With r2SCAN+U, we obtain for Mg2Ta2VO8 (C2/c) a root mean square displacement (RMSD) of V along the crystallographic a axis at 298 K of 0.067 angstrom, an rms displacement u_rms of V along [010] at T = 298 K of 0.067 angstrom, a root-mean-square displacement of vanadium along the c axis at 298 K of 0.067 angstrom, a root mean square displacement (RMSD) of O along the crystallographic a axis at 298 K of 0.079 angstrom, an rms displacement u_rms of O along [010] at T = 298 K of 0.076 angstrom and a root-mean-square displacement of oxygen along the c axis at 298 K of 0.075 angstrom. With r2SCAN+rVV10, we obtain for monoclinic BaSeTe (Cc, no. 9) a root mean square displacement (RMSD) of Ba along the crystallographic a axis at 298 K of 0.145 angstrom, an rms displacement u_rms of Ba along [010] at T = 298 K of 0.137 angstrom, a root-mean-square displacement of barium along the c axis at 298 K of 0.131 angstrom, a root mean square displacement (RMSD) of Te along the crystallographic a axis at 298 K of 0.149 angstrom, an rms displacement u_rms of Te along [010] at T = 298 K of 0.136 angstrom and a root-mean-square displacement of tellurium along the c axis at 298 K of 0.145 angstrom.